## MgScIr₂Ga₂ [P3̄m1]
hybrid DFT (HSE06) results
remark: doubtful: it includes the strain energy of another functional's geometry
E_form: -0.73 eV per atom

## Al₂PN [P4/mmm]
hybrid DFT (HSE06) results
N(E) within ~0.4 eV of EF: 0.125 states/eV per atom

## HfCo₄Zn₈ [C2/m], neutral interstitial hydrogen atom (Hᵢ), 26-atom cell, chemical potentials of the pure elements
SevenNet-l3i5 (machine-learned potential) results
formation enthalpy: -0.31 eV

## (001) NiAuSn₄ surface [P2₁/c], film thickness 13.2 Å
r²SCAN+rVV10 results
work function Φ: 4.49 eV

## (010) Ga₂AlB₂P₅ surface [Cm], film thickness 7.1 Å
MS1 results
remark: doubtful: it includes the strain energy of another functional's geometry
surface formation energy: 0.89 J/m2

## HfNb2Ge, (001) film, about 8 Å thick (on the ordered crystal's own axes), with V for the outermost Nb
DFT (r2SCAN) results
N(E) within ~0.2 eV of EF: 0.941 states/eV per atom

## InGaAl6Sb8 [Cm]
DFT (LDA) results
remark: doubtful: it includes the strain energy of another functional's geometry
energy relative to the composition-weighted average of InAl₃Sb₄ and GaAl₃Sb₄ in their P3m1 forms: -0.473 meV atom⁻¹

## (0001) RhZn₂Ga surface [P6₃/mmc], film thickness 11.9 Å
GAM results
remark: doubtful
work function Φ: 3.99 eV

## (100) V₆Mo surface [C2/m], film thickness 8.9 Å
DFT (LDA) results
theoretical electronic band gap: 0.00 eV

## Ta2NbWS8 [P3m1]
DFT (LDA) results
N(E) within ~0.4 eV of EF: 0.522 states/eV per atom

## Fe₃Co₃Ni₄ [P3m1], substitutional zinc impurity at the cobalt site (Zn_Co) (next to 6 Co, 3 Fe and 3 Ni), x_Zn = 11.1%
DFT-PBEsol results
N(E) within ~0.4 eV of EF: 1.096 states/eV per atom
spin polarization P close to the Fermi level: -36.13 %
total magnetization of the cell: 40.99 μ_B
maximum site-projected spin moment: 2.396 μ_B

## (100) MnFeS₃ surface [P2₁/m], film thickness 11.1 Å
DFT-PBEsol results
N(E) within ~0.2 eV of EF: 0.551 states/eV per atom
spin polarization P close to the Fermi level: -14.08 %
maximum site-projected spin moment: 2.931 μ_B

## Pt₃PdSe₈, neutral selenium vacancy (V_Se) (next to 1 Pd and 2 Pt) in a sheet, 48-atom cell, chemical potentials of the pure elements
hybrid DFT (HSE06) results
formation enthalpy: 1.84 eV

## ZrRuIrAl [F4̄3m]
HSEsol results
theoretical direct gap Eg,dir: 0.732 eV
directional harmonic mean hole mass ⟨1/mh*⟩⁻¹: 0.153 m_e

## Ni₁₁AgZnSb₃ [P4mm]
DFT (LDA) results
N(E) within ~0.4 eV of EF: 0.804 states/eV per atom

## CaP₂N₄ [Cc], neutral nitrogen vacancy (V_N) (site 2 of 4), calculated in a cell of 28 atoms
DFT-PBEsol results
total magnetization of the cell: 1 μ_B
maximum site-projected spin moment: 0.101 μ_B